According to r²SCAN, the yttrium gold oxide YAuO$_2$ (R$\bar{3}$m) has a B$_0$ of 125 GPa.

According to r²SCAN, the cadmium aluminum telluride CdAl$_2$Te$_4$ (I$\bar{4}$2m) has an atomic volume of 32.8 Å^3/atom.